With r2SCAN + SOC, we obtain for Fr₂CeAg₂Te₄ [C2/m] a valence spin splitting of 0.00 meV, a valence spin splitting coefficient α of 0.00 eV Å, a conduction spin splitting of 0.00 meV and a conduction spin splitting coefficient α of 0.00 eV Å.
With r2SCAN + SOC, we obtain for CeCdBr₆ [C2/m] a valence spin splitting of 0.00 meV, a valence spin splitting coefficient α of 0.00 eV Å, a conduction spin splitting of 0.00 meV and a conduction spin splitting coefficient α of 0.00 eV Å.
Calculations on RbScCl4 [Pbcn] with r2SCAN + SOC yield a valence spin splitting of 0.00 meV, a valence spin splitting coefficient α of 0.00 eV Å, a conduction spin splitting of 0.00 meV and a conduction spin splitting coefficient α of 0.00 eV Å.
With r2SCAN + SOC, we obtain for Ca₃SnSe₄ [P4/mmm] a valence spin splitting of 0.00 meV, a valence spin splitting coefficient α of 0.00 eV Å, a conduction spin splitting of 0.00 meV and a conduction spin splitting coefficient α of 0.00 eV Å.
Calculations on PbCPH6Cl3 [Pm] with r2SCAN + SOC yield a valence spin splitting of 26 meV, a valence spin splitting coefficient α of 0.66 eV Å, a conduction spin splitting of 230 meV and a conduction spin splitting coefficient α of 1.9 eV Å.
With r2SCAN + SOC, we obtain for CdZnTe2 [Cm] a valence spin splitting of 0.00 meV, a valence spin splitting coefficient α of 0.16 eV Å, a conduction spin splitting of 0.00 meV and a conduction spin splitting coefficient α of 0.17 eV Å.
With r2SCAN + SOC, we obtain for barium tellurite (BaTeO₃) [P2₁/c] a valence spin splitting of 0.00 meV, a valence spin splitting coefficient α of 0.00 eV Å, a conduction spin splitting of 0.00 meV and a conduction spin splitting coefficient α of 0.00 eV Å.
Calculations on Cs₃KZn₂Cl₈ [P-3m1] with r2SCAN + SOC yield a valence spin splitting of 0.00 meV, a valence spin splitting coefficient α of 0.00 eV Å, a conduction spin splitting of 0.00 meV and a conduction spin splitting coefficient α of 0.00 eV Å.
With r2SCAN + SOC, we obtain for NaHgAlCl₆ [C2] a valence spin splitting of 10 meV, a conduction spin splitting of 0.00 meV and a conduction spin splitting coefficient α of 0.06 eV Å.
Calculations on BaSr₃F₈ [Pm-3m] with r2SCAN + SOC yield a valence spin splitting of 0.00 meV, a valence spin splitting coefficient α of 0.00 eV Å, a conduction spin splitting of 0.00 meV and a conduction spin splitting coefficient α of 0.00 eV Å.
Calculations on RhPS [P2₁3] with r2SCAN + SOC yield a valence spin splitting of 18 meV and a conduction spin splitting of 26 meV.
Calculations on β-sodium hexafluoroaluminate [Immm] with r2SCAN + SOC yield a valence spin splitting of 0.00 meV, a valence spin splitting coefficient α of 0.00 eV Å, a conduction spin splitting of 0.00 meV and a conduction spin splitting coefficient α of 0.00 eV Å.
With r2SCAN + SOC, we obtain for C₂₈H₂₀N₂ [P-1] a valence spin splitting of 0.00 meV, a valence spin splitting coefficient α of 0.00 eV Å, a conduction spin splitting of 0.00 meV and a conduction spin splitting coefficient α of 0.00 eV Å.
Calculations on C₇H₄Cl₄FGaO [P2₁/m] with r2SCAN + SOC yield a valence spin splitting of 0.00 meV, a valence spin splitting coefficient α of 0.00 eV Å, a conduction spin splitting of 0.00 meV and a conduction spin splitting coefficient α of 0.00 eV Å.
With r2SCAN + SOC, we obtain for Pb₂UO₅ [C2/c] a valence spin splitting of 0.00 meV, a valence spin splitting coefficient α of 0.00 eV Å, a conduction spin splitting of 0.00 meV and a conduction spin splitting coefficient α of 0.00 eV Å.
With r2SCAN + SOC, we obtain for SrSb₂B₄O₁₂ [C2/c] a valence spin splitting of 0.00 meV, a valence spin splitting coefficient α of 0.00 eV Å, a conduction spin splitting of 0.00 meV and a conduction spin splitting coefficient α of 0.00 eV Å.
Calculations on RbBeRhSe₃ [Cmcm] with r2SCAN + SOC yield a valence spin splitting of 0.00 meV, a valence spin splitting coefficient α of 0.00 eV Å, a conduction spin splitting of 0.00 meV and a conduction spin splitting coefficient α of 0.00 eV Å.
With r2SCAN + SOC, we obtain for alpha-AgI₃O₈ a valence spin splitting of 85 meV, a valence spin splitting coefficient α of 0.40 eV Å, a conduction spin splitting of 21 meV and a conduction spin splitting coefficient α of 0.22 eV Å.
Calculations on CsZnBe₃F₉ [P-6c2] with r2SCAN + SOC yield a valence spin splitting of 3 meV and a conduction spin splitting of 0.00 meV.
With r2SCAN + SOC, we obtain for Sn₂TeI₂ [R-3m] a valence spin splitting of 0.00 meV, a valence spin splitting coefficient α of 0.00 eV Å, a conduction spin splitting of 0.00 meV and a conduction spin splitting coefficient α of 0.00 eV Å.
With r2SCAN + SOC, we obtain for CsNaS [P4/nmm] a valence spin splitting of 0.00 meV, a valence spin splitting coefficient α of 0.00 eV Å, a conduction spin splitting of 0.00 meV and a conduction spin splitting coefficient α of 0.00 eV Å.
With r2SCAN + SOC, we obtain for Na₂N₂O₃·H₂O [Pbcm] a valence spin splitting of 0.00 meV, a valence spin splitting coefficient α of 0.00 eV Å, a conduction spin splitting of 0.00 meV and a conduction spin splitting coefficient α of 0.00 eV Å.
Calculations on Rb₂Cu₂TiS₄ [P4₂/mcm] with r2SCAN + SOC yield a valence spin splitting of 0.00 meV, a valence spin splitting coefficient α of 0.00 eV Å, a conduction spin splitting of 0.00 meV and a conduction spin splitting coefficient α of 0.00 eV Å.
Calculations on Rb2ZnGe2O6 [C2221] with r2SCAN + SOC yield a valence spin splitting of 0.00 meV and a conduction spin splitting of 0.00 meV.